Calculated properties

The reaction HfCp(NMe2)3 → C11H22HfN3* + H* (by C-H scission; HfCp(NMe2)3 = (cyclopentadienyl)tris(dimethylamido)hafnium) at a full inhibitor layer of 1,3-dimethylimidazol-2-ylidene (bound by IMe → C5H7N2* + ½ H2; 3.4 per nm²), less one molecule per cell, on clean (111) surface of copper (1.48 nm² supercell, gas pressure 10 Pa) was studied in transition-state theory on optB88-vdW//r2SCAN+rVV10 (remark: not checked against measurements; a higher saddle may lie on the way; a product has no bond to the surface, and might desorb; an unconfirmed saddle; the inhibitors move aside, over an unknown barrier; with estimated vibrations), where its log10 of the reverse rate constant in s⁻¹ (250 °C) equals 8.9. The reaction O-H* + CoCp2 → O-Co(C5H5)* + CpH (CoCp2 = bis(cyclopentadienyl)cobalt) at a full inhibitor layer of (dimethylamino)trimethylsilane (bound by SiMe3(NMe2) + H* → SiC3H9* + C2H7N; 2.8 per nm²) on amorphous SiO2 with 4.1 OH per nm² (1.45 nm² cell, gas at 10 Pa) was studied in transition-state theory on r2SCAN+rVV10 (remark: not checked against measurements; a higher saddle may lie on the way; a spectator ligand has slipped on or left its metal; from a constrained structure, not a true saddle; one patch of a glass that a learned potential made; the slab has a lower form; with estimated vibrations), where its log10 of the reverse rate constant in s⁻¹ (250 °C) equals 11.7. The reaction O-H* + HfCl4 → O-HfCl3* + HCl on OH- and NH-terminated β-Si3N4(0001) (6.0 OH/nm², 6.0 NH/nm²) (1.50 nm² supercell, gas pressure 10 Pa) was studied in transition-state theory on optB88-vdW//r2SCAN+rVV10 (remark: r2SCAN+rVV10 missed its lab check on sticking probabilities; a lower path may exist; the slab has a lower form), where its log10 of the reverse rate constant in s⁻¹ (250 °C) equals 8.3 and its log10 of the reaction probability per collision (250 °C) equals -6.2. The reaction Mo(CO)6 → Mo(CO)5* + CO* at a full inhibitor layer of (dimethylamino)trimethylsilane (bound by SiMe3(NMe2) → SiC5H14N* + ½ H2; 2.0 per nm²), less one molecule per cell, on bare Mo(110) (1.54 nm² cell, gas at 10 Pa) was studied in transition-state theory on r2SCAN+rVV10 (remark: not checked against measurements; from a constrained structure, not a true saddle; with estimated vibrations), where its log10 of the reverse rate constant in s⁻¹ (250 °C) equals 10.6 and its log10 of the forward rate per site in s⁻¹, ignoring the reverse reaction (250 °C) equals 4.2. The reaction Hf(NEtMe)4 → HfC12H32N4(H)* (in which the surface's O-H bond parts, with what it took from the surface in brackets; Hf(NEtMe)4 = tetrakis(ethylmethylamido)hafnium) at a full inhibitor layer of trimethoxy(propyl)silane (bound by Si(nPr)(OMe)3 + H* → SiC5H13O2* + CH4O; 2.5 per nm²) on amorphous HfO2 with 6.7 OH/nm² (1.19 nm² supercell, gas pressure 10 Pa) was studied in transition-state theory on optB88-vdW//r2SCAN+rVV10 (remark: not checked against measurements; an unconfirmed saddle; one patch of a glass that a learned potential made; other bonds change too; with estimated vibrations), where its log10 of the reverse rate constant in s⁻¹ (250 °C) equals 2.3. The reaction Hf(NMe2)4 → C8H23HfN4* + H* (by C-H scission; Hf(NMe2)4 = tetrakis(dimethylamido)hafnium) at a full inhibitor layer of CF3COOH (bound by CF3COOH → C2O2F3* + ½ H2; 6.3 per nm²), less one molecule per cell, on bare Ru(0001) (1.57 nm² cell, gas at 10 Pa) was studied in transition-state theory on r2SCAN+rVV10 (remark: not checked against measurements; with estimated vibrations), where its log10 of the reverse rate constant in s⁻¹ (250 °C) equals 2.3 and its log10 of the reaction probability per collision (250 °C) equals -9.4. The reaction O-H* + Ru(EtCp)(dmpd) → O-Ru(EtCp)* + Hdmpd (Ru(EtCp)(dmpd) = (2,4-dimethylpentadienyl)(ethylcyclopentadienyl)ruthenium) on Cu2O(100) model of the Cu native oxide, with 5.6 bridging OH sites per nm² (1.43 nm² supercell, gas pressure 10 Pa) was studied in transition-state theory on r2SCAN+rVV10 (remark: this method missed its lab check on sticking probabilities; the saddle may be that of another motion), where its log10 of the reverse rate constant in s⁻¹ (250 °C) equals 7.7 and its log10 of the reaction probability per collision (250 °C) equals -6.4. Within transition-state theory on rev-vdW-DF2//r2SCAN+rVV10, the reaction LaCp3 → C15H14La* + H* (by C-H scission; LaCp3 = tris(cyclopentadienyl)lanthanum) on clean (110) surface of tungsten (1.13 nm² supercell, gas pressure 10 Pa) (remark: this method missed its lab check on sticking probabilities; crowded by its periodic images) is found to have a log10 of the reverse rate constant in s⁻¹ (250 °C) of 2.2 and a log10 of the reaction probability per collision (250 °C) of 0.0. Within transition-state theory on optB88-vdW//r2SCAN+rVV10, the reaction Mo(NtBu)2(NMe2)* + H2 → MoH(NtBu)2* + HNMe2 on AlN(0001), with NH2 on three in four of the top Al atoms and NH3 on the rest, carrying the product of N-H* + Mo(NtBu)2(NMe2)2 → N-Mo(NtBu)2(NMe2)* + HNMe2 (1.00 nm² supercell, gas pressure 10 Pa) (remark: not checked against measurements; the polar slab has an unscreened field; the precursor's own reaction is doubtful; the reference surface relaxed to a lower form) is found to have a log10 of the reverse rate constant in s⁻¹ (250 °C) of 0.0, a Arrhenius activation energy of desorption of the gaseous product (250 °C) of 0.47 eV, a log10 of the rate constant of desorption of the gaseous product in s⁻¹ (250 °C) of 11.4 and a log10 of the reaction probability per collision (250 °C) of -19.1. The reaction [C5H7O2]* + WCl5 → Cl* + [C5H7O2]WCl4* at a full inhibitor layer of acetylacetone (enol) (bound by Hacac → C5H7O2* + ½ H2; 3.4 per nm²) on clean TiN (100) facet (1.78 nm² supercell, gas pressure 10 Pa) was studied in transition-state theory on rev-vdW-DF2//r2SCAN+rVV10 (remark: not checked against measurements; each molecule is taken to wait as the bound ion; other bonds change too; with estimated vibrations), where its log10 of the reverse rate constant in s⁻¹ (400 °C) equals -1.3. Within transition-state theory on r2SCAN+rVV10, the reaction Ru(EtCp)* + H2 → RuH(EtCp)* + H* (with that H on an atom that held the fragment) on a-Al2O3 (7.2 OH/nm²) after the reaction O-H* + Ru(EtCp)2 → O-Ru(EtCp)* + EtCpH (1.11 nm² supercell, gas pressure 10 Pa) (remark: not checked against measurements; one patch of a glass that a learned potential made; the slab has a lower form) is found to have a log10 of the reverse rate constant in s⁻¹ (250 °C) of 9.1. Within transition-state theory on r2SCAN+rVV10, the reaction [C4H9O3P]H* + HfCl4 → [C4H9O3P]HfCl3* + HCl at a full inhibitor layer of butylphosphonic acid (bound by BuPO3H2 + OH* → PC4H10O3* + H2O; 3.4 per nm²) on a-MoO3 surface (4.1 OH nm⁻²) representing the native oxide of molybdenum (1.46 nm² supercell, gas pressure 10 Pa) (remark: not checked against measurements; a chelated product may be lower; from a constrained structure, not a true saddle; one patch of a glass that a learned potential made; with estimated vibrations) is found to have a log10 of the reverse rate constant in s⁻¹ (250 °C) of 10.4.